First-principles data

crystal, symmetry, method, result
orthorhombic Sr2PN3, Cmcm, DFT-r2SCAN, m_e* (DOS) 0.78 m₀; electron effective density of states (Nc) at room temperature 1.7e+19 cm⁻³; splitting between the lowest and second-lowest conduction bands 0.63 eV; effective mass of holes 1.1 m₀; DOS effective mass m*_DOS (holes) 2.8 m₀; N_v at room temperature 1.2e+20 cm⁻³
orthorhombic BiSc5Sb4, Immm, r²SCAN+rVV10, "intraband plasma frequency 2.68 eV; RMS Fermi velocity 6.90 ×10⁵ m/s; λ × ρ_0 48.1 ×10⁻¹⁶ Ω m²; ħω_p,min 2.67 eV; maximum plasma frequency 2.70 eV; resistivity × MFP along the best axis 47.6 ×10⁻¹⁶ Ω m²"
monoclinic ScN3O9, P21/c, r²SCAN+rVV10 shifted to the HSE06 gap, static index of refraction (electronic only) 1.77; electronic contribution to the dielectric constant 3.12; 589 nm refractive index 1.80; Δn(λ → ∞) 0.116; optical birefringence at 589 nm 0.122; Abbe coefficient 33
rhombohedral Cs3B12H12I, R-3m, DFT-r2SCAN, formation enthalpy -0.52 eV atom⁻¹